optB88-vdW//rev-vdW-DF2 predicts that CH3OH* → CH3* + OH* on Si-terminated tetragonal MoSi2(112) (remark: the same calculation in rev-vdW-DF2 missed its lab check) has a forward barrier Ea,fwd, referenced to the adsorbed reactant of 0.80 eV and a transition-state level on the energy profile, with the gas-phase reactant as zero of 0.10 eV.
LAK on r2SCAN geometries predicts that an O atom (bonded to 1 In, 2 Ga and 1 Zn; 3.09 Å from the defect) at interstitial H (charge +1; as a hydroxyl; nearest metals Zn at 2.3 Å, Zn at 2.3 Å, In at 2.6 Å, Ga at 2.8 Å and In at 3.0 Å) in amorphous indium gallium zinc oxide with an atomic ratio of In:Ga:Zn = 2:1:1 (remark: such values missed their lab check; a learned potential made the glass) has a ¹⁷O quadrupole coupling C_Q (eQV_zz/h) of -3.17 MHz.
CCSD(T)//ωB97X-D3(BJ) predicts that the gas-phase dissociative electron attachment e⁻ + AlMe2(NSi2H6) → AlMe(NSi2H6) + CH3⁻ (remark: not checked against measurements) has a reaction threshold energy from thermochemistry at 0 K of 3.50 eV.
HSE06 on r2SCAN geometries predicts that an In atom (with a share of the trapped electrons; neighbours O at 2.20, 2.30 and 2.45 Å; nearest metal Ga at 3.03 Å; 2.65 Å from the defect) at interstitial H (charge -1; as a hydroxyl; nearest metals Zn at 2.4 Å, In at 2.7 Å, In at 2.8 Å, Ga at 2.8 Å and Ga at 3.0 Å) in amorphous indium gallium zinc oxide with an atomic ratio of In:Ga:Zn = 1:3:2 (remark: such values missed their lab check, which had only other elements; a learned potential made the glass; it may ionize in a larger cell; metals trap two of the electrons, and in HSE06 such forms are almost never as stable as charge +1) has a ¹¹⁵In NMR quadrupolar coupling parameter C_Q of -265 MHz and a η (EFG) of 0.78.
PBEsol on r2SCAN+rVV10 geometries gives wz-ZnO with V_O at the 180° DW on (10-10) (inversion boundary IDB* with zigzag structure, defect with q = 0, periodic wall area 101 Å² per defect) (remark: not checked against measurements) a defect-to-DW binding energy (positive means attraction) of 0.087 eV and an absolute difference in defect energy between the two domains of 0.001 eV.
DFT (r2SCAN) predicts that Nb2SnC MAX phase in P63/mmc (remark: not checked against measurements) has a Nb-s fraction of the projected DOS at the Fermi energy of 1 %, a Nb-p fraction of the projected DOS at the Fermi energy of 1 %, a Nb-d fraction of the projected DOS at the Fermi energy of 77 %, a Sn-s fraction of the projected DOS at the Fermi energy of 3 %, a Sn-p fraction of the projected DOS at the Fermi energy of 12 % and a Sn-d fraction of the projected DOS at the Fermi energy of 1 %.
PBE0-D3(BJ)//ωB97X-D3(BJ) predicts that dissociative electron attachment to gas-phase GeH2(NH2)2 yielding H⁻ and GeH(NH2)2 (remark: not checked against measurements) has a reaction threshold energy from thermochemistry at 0 K of 2.70 eV.
DFT (r2SCAN) predicts that P42/nmc-phase ZrO2 whose cation sites are 6.25% Y and whose O sites are 1.56% vacant, the vacancies compensating the dopant (in-plane cell vectors of the polar phase's (001) plane scaled by +1% biaxial strain, own orientation of lowest energy, one special quasi-random Zr30Y2O63 cell) (remark: the same calculation in r2SCAN+rVV10 missed its lab check; the tetragonal cell is distorted, and is tetragonal only on average) has a mean static k value at fixed strain of 42.5, a static relative permittivity perpendicular to the film plane, strain held fixed, 4-fold axis lying in the plane of 44.0, a smallest principal component of the clamped static dielectric tensor of 18.8, an intermediate principal static dielectric constant (strain-clamped) of 35.1 and a highest principal component of the static clamped-strain permittivity of 73.4.
PBEsol + Landauer transport predicts that Mn at the Σ3 (111)[1-10] symmetric tilt grain boundary in bcc Mo (sitting substitutionally on Mo positions, solute excess counted as 1.45 solute atoms per nm²) (remark: the same calculation in r2SCAN missed its lab check on pure metals' clean boundaries; what a magnetic solute adds depends strongly on the functional; the functionals differ on the solute's moment; may not be converged; its magnetic state is unsure) has an increase in resistance-area product over the clean boundary of -0.002 fΩ m², an AR of 0.770 fΩ m², a R̄ of 49.1 % and a Landauer conductance divided by cross-sectional area of 0.6374 ×10¹⁵ S/m².
r2SCAN+rVV10 predicts that the reaction Ga(CH3)3(g) + H* → Ga(CH3)2* + CH4(g) (exchange with a surface group; the two bonds swap partners) at a surface Si atom on hydrogen-covered Si(001) with a (2×1) reconstruction (cell area 2.36 nm²) (remark: its k-points omit Γ, so the gap may be too wide) has a lowest unoccupied orbital energy of the slab on the vacuum scale after the step, once any gaseous product has left of -3.27 eV.
HSE06-D3(BJ)//r2SCAN+rVV10 predicts that the reaction O-[C5H13O2Si]* + Ru(EtCp)2 → O-Ru(EtCp)* + [C5H13O2Si]EtCp (Ru(EtCp)2 = bis(ethylcyclopentadienyl)ruthenium) at a full inhibitor layer of trimethoxy(propyl)silane (bound by Si(nPr)(OMe)3 + H* → SiC5H13O2* + CH4O; 1.6 per nm²) on amorphous Ta2O5 with 4.7 OH per nm² (1.27 nm² cell) (remark: not checked against measurements; one patch of a glass that a learned potential made; the slab has a lower form) has an E(separated products) − E(separated reactants) of 4.38 eV.
B2GP-PLYP-D3(BJ)//ωB97X-D3(BJ) gives the dissociative (e,2e) reaction of gas-phase LaCl3(C2H4) leading to neutral LaCl2(C2H4) and the Cl⁺ ion (remark: not checked against measurements) a reaction threshold energy from thermochemistry at 0 K of 17.72 eV.